Simulation summary

Task: estimate the hybrid DFT (HSE06) result for a La atom occupying a Hf lattice site next to a Ti atom occupying a Hf lattice site in ordered Hf₀.₅Zr₀.₅O₂ (space group No. 7) (polar orthorhombic phase, Hf and Zr in alternate (001) planes, charge 0, spin 1/2, about C1 symmetry, nucleus: O with 2 Hf at 2.05 to 2.13 Å and 1 Zr at 2.18 Å, 2.68 Å from the atom with the most spin) (remark: a lower, rearranged state exists).
Answer: ¹⁷O Fermi contact term -6.84 MHz, A_dip(¹⁷O) (A∥ = A_iso + 2A_dip) -6.64 MHz, ¹⁷O NQCC 1.06 MHz, EFG asymmetry parameter η 0.64, net unpaired spin inside the atomic Voronoi polyhedron 0.037 electrons and s-projected spin magnetization within the atom's PAW sphere 0.001 electrons

Q: What does DD-PBE0 on HSE06 geometries give for a La atom occupying a Hf lattice site next to a La atom occupying a Hf lattice site in monoclinic hafnium dioxide (charge -1, spin 1/2, about C1 symmetry, nucleus: O with 2 Hf at 2.08 to 2.12 Å and 2 La at 2.38 to 2.39 Å, 2.52 Å from the atom with the most spin) (remark: this charge is never the stable one)?
A: The ¹⁷O Fermi contact term is -5.90 MHz, the A_dip(¹⁷O) (A∥ = A_iso + 2A_dip) is -8.36 MHz and the net unpaired spin inside the atomic Voronoi polyhedron is 0.045 electrons.